Calculated properties

Within PET-OMAD-S (machine-learned potential), MgCu2Cd (Fm-3m) (remark: without LO-TO splitting) is found to have a top optical phonon of 250 cm⁻¹.
Within DFT (PBEsol), AgZn$_{4}$Al$_{2}$ (C2/m) is found to have a shear modulus (Hill average) of 19.00 GPa, a Young's modulus (Hill average) of 52.92 GPa, a Poisson's ratio (Hill average) of 0.392, a longitudinal speed of sound in a polycrystal of 4.091 km/s, a transverse speed of sound in a polycrystal of 1.722 km/s and an elastic Debye temperature of 231.7 K.
cubic perovskite CsMgCl$_{3}$ was studied in BLYP, where its energy of formation equals -2.02 eV per atom.
Na$_{2}$ZnSnCl$_{6}$ (R3) was studied in r²SCAN+SOC, where its volume equals 24.9 Å³ per atom.
Within DD-PBE0, MgZn$_{4}$SSe$_{4}$ (R3m) (under an applied pressure of 3 GPa) is found to have a calculated smallest direct gap of 2.850 eV.
Cu$_{2}$HgGeTeSSe$_{2}$ (P1) was studied in DFT (PBEsol), where its calculated band gap equals 0.00 eV.
WCuAl4 (P4/mmm) was studied in MGGAC, where its density of states within about 0.2 eV of the Fermi level equals 0.412 states/eV per atom.
Within DFT (r2SCAN), AuMn$_{2}$Zn (I$\bar{4}$m2) (remark: not the ground state) is found to have a density of 10.04 g/cm³, a mean distance to the nearest neighbour of 2.752 Å, a lattice constant a of 3.893 Å, a lattice constant c of 8.125 Å and a mean distance from the Mn site to its 12 nearest neighbours of 2.793 Å.